Computed values

According to transition-state theory on RPBE//r²SCAN+rVV10, the reaction O-SiHCl2* + H → O-SiHCl* + HCl (ligand's removal by a hydrogen atom; following O-H* + SiHCl3 → O-SiHCl2* + HCl; the grafted Si is bonded to one O of the surface) on α-cristobalite SiO2(101) surface with 4.9 single silanol groups/nm² (lateral cell size 1.63 nm²) (remark: not checked against measurements) has a log10 of the reaction rate per free site (s⁻¹) from the gas phase at 1 Torr and 100 °C of -2.6, a log10 of the reaction rate per free site (s⁻¹) from the gas phase at 1 Torr and 200 °C of -0.8, a log10 of the reaction rate per free site (s⁻¹) from the gas phase at 1 Torr and 300 °C of 0.3 and a log10 of the reaction rate per free site (s⁻¹) from the gas phase at 1 Torr and 400 °C of 1.1. At the transition-state theory on rev-vdW-DF2//r²SCAN+rVV10 level, the reaction SiH2Cl2(g) → SiHCl2* + H* (dissociative adsorption) at the two atoms of one dimer (bare Si and bare Si) on clean Si0.5Ge0.5(001)-(2×1) surface (lateral cell area of 2.46 nm²) (remark: r2SCAN+rVV10 missed its lab check on barriers; one random arrangement of the alloy) shows a log10 of the reaction rate per free site in s⁻¹ from the gas at 1 Torr and 400 °C of 1.6, a log10 of the reaction rate per free site in s⁻¹ from the gas at 1 Torr and 600 °C of 1.6, a log10 of the reaction rate per free site in s⁻¹ from the gas at 1 Torr and 800 °C of 1.6, a log10 of the reaction rate per free site in s⁻¹ from the gas at 1 Torr and 1000 °C of 1.7, a log10 of the rate constant in s⁻¹ from the adsorbed state at 400 °C of 10.1 and a log10 of the rate constant in s⁻¹ from the adsorbed state at 600 °C of 10.5. At the transition-state theory on rev-vdW-DF2//r²SCAN+rVV10 level, the reaction N-H* + MoO2Cl2 → N-MoO2Cl* + HCl (first ligand exchange) on Si(100)-(2×1) with each dimer carrying NH2 on one atom and H on the other, NH2 always on the same side of the row (lateral cell area of 1.18 nm²) (remark: r2SCAN+rVV10 missed its lab check on barriers; the products lie above the transition state) shows a log10 of the reaction rate per free site in s⁻¹ from the gas at 1 Torr and 300 °C of 4.4, a log10 of the reaction rate per free site in s⁻¹ from the gas at 1 Torr and 400 °C of 3.6, a log10 of the rate constant in s⁻¹ from the adsorbed state at 100 °C of 7.5, a log10 of the rate constant in s⁻¹ from the adsorbed state at 200 °C of 8.5, a log10 of the rate constant in s⁻¹ from the adsorbed state at 300 °C of 9.1 and a log10 of the rate constant in s⁻¹ from the adsorbed state at 400 °C of 9.6. At the transition-state theory on r²SCAN+rVV10 level, the reaction SiH2Cl2(g) → SiHCl2* + H* (dissociative adsorption) at two neighbouring atoms of a step's edge (bare C and bare C) on otherwise H-covered 4H-SiC(0001) with bilayer steps (2.62 nm² cell) (remark: this method missed its lab check on barriers; a spin crossing wasn't calculated) shows a log10 of the reaction rate per free site in s⁻¹ from the gas at 1 Torr and 1100 °C of 2.7, a log10 of the reaction rate per free site in s⁻¹ from the gas at 1 Torr and 1350 °C of 2.8 and a log10 of the reaction rate per free site in s⁻¹ from the gas at 1 Torr and 1600 °C of 2.9. At the transition-state theory on HSE06-D3(BJ)//r²SCAN+rVV10 level, the etch step (*N)SiF3 + COF2(g) → *N(COF) + SiF4(g) (COF2 breaking the last Si-N back bond; once the site has reacted with 2 HF) on a-Si3N4 (4.3 F nm⁻², 4.3 NH nm⁻²) (Si site with initial Si-F bond lengths of 1.57, 1.58 and 1.58 Å and Si-N of 1.67 Å, cleavage of the 1.67 Å bond, 1.16 nm² surface cell) (remark: r2SCAN+rVV10 missed its lab check on barriers; its edge-sharing tetrahedra may be unusually reactive; one patch of a glass that a learned potential made; one site of one small amorphous model; the surface is metastable, as it has a lower form) shows a log10 of the reaction rate per free site in s⁻¹ from the gas phase at 1 Torr and 25 °C of -32.7, a log10 of the reaction rate per free site in s⁻¹ from the gas phase at 1 Torr and 250 °C of -18.7, a log10 of the reaction rate per free site in s⁻¹ from the gas phase at 1 Torr and 600 °C of -11.1, a log10 of the rate constant in s⁻¹ for reaction from the adsorbed state at 25 °C of -28.6, a log10 of the rate constant in s⁻¹ for reaction from the adsorbed state at 250 °C of -12.1 and a log10 of the rate constant in s⁻¹ for reaction from the adsorbed state at 600 °C of -3.3. At the transition-state theory on RPBE//r²SCAN+rVV10 level, the etch step PF3(g) → F (on 1 Ti) + PF2 (on 1 O and 1 Ti) (PF3 breaking its P-F bond) on bare rutile TiO2(110) (1.15 nm² cell) (remark: not checked against measurements; sensitive to the slab's thickness) shows a log10 of the reaction rate per free site (s⁻¹) from the gas at 1 Torr and 25 °C of -19.5, a log10 of the reaction rate per free site (s⁻¹) from the gas at 1 Torr and 250 °C of -10.6 and a log10 of the reaction rate per free site (s⁻¹) from the gas at 1 Torr and 600 °C of -5.7. According to transition-state theory on HSE06-D3(BJ)//r²SCAN+rVV10, the reaction NH3(g) → NH2* + H* (dissociative adsorption) at neighbouring atoms of two dimers in one row (bare Ge and bare Ge) on 2×1-reconstructed clean Ge(001) (lateral cell area of 2.56 nm²) (remark: r2SCAN+rVV10 missed its lab check on barriers) has a log10 of the reaction rate per free site in s⁻¹ from the gas at 1 Torr and 300 °C of 0.2, a log10 of the reaction rate per free site in s⁻¹ from the gas at 1 Torr and 400 °C of 0.4, a log10 of the reaction rate per free site in s⁻¹ from the gas at 1 Torr and 500 °C of 0.6, a log10 of the rate constant in s⁻¹ from the adsorbed state at 300 °C of 0.9, a log10 of the rate constant in s⁻¹ from the adsorbed state at 400 °C of 2.6 and a log10 of the rate constant in s⁻¹ from the adsorbed state at 500 °C of 3.8. According to transition-state theory on r²SCAN+rVV10, the reaction AsH3(g) → AsH2* + H* (dissociative adsorption) at the two atoms of one dimer (bare Si and bare Si) on clean Si0.75Ge0.25(001)-(2×1) surface (lateral cell area of 2.41 nm²) (remark: this method missed its lab check on barriers; one random arrangement of the alloy) has a log10 of the reaction rate per free site in s⁻¹ from the gas at 1 Torr and 600 °C of 4.3, a log10 of the reaction rate per free site in s⁻¹ from the gas at 1 Torr and 800 °C of 4.1, a log10 of the reaction rate per free site in s⁻¹ from the gas at 1 Torr and 1000 °C of 3.9, a log10 of the rate constant in s⁻¹ from the adsorbed state at 400 °C of 8.5, a log10 of the rate constant in s⁻¹ from the adsorbed state at 600 °C of 9.4 and a log10 of the rate constant in s⁻¹ from the adsorbed state at 800 °C of 10.0. According to transition-state theory on RPBE//r²SCAN+rVV10, the reaction H2(g) → H* + H* (dissociative adsorption; H goes to the Ga adatom and H to the Ga rest atom) at an adatom and the nearest rest atom (bare Ga and bare Ga) on clean GaN(0001)-2×2 with Ga adatoms (1.05 nm² cell) (remark: r2SCAN+rVV10 missed its lab check on barriers) has a log10 of the reaction rate per free site in s⁻¹ from the gas at 1 Torr and 700 °C of 1.2, a log10 of the reaction rate per free site in s⁻¹ from the gas at 1 Torr and 900 °C of 1.7 and a log10 of the reaction rate per free site in s⁻¹ from the gas at 1 Torr and 1100 °C of 2.0.